Computed values

At the DFT (r2SCAN) level, the (001) surface of TaPt2 (Pnma, orthorhombic) (4.3 Å film) shows an average DOS within approximately ±0.2 eV of the Fermi level of 0.522 states/eV per atom.
At the optB88-vdW level, a two-dimensional (2D) nanosheet of YSiTe3 (P-31m, trigonal) (1 layer) shows an ionization potential of 5.8 eV.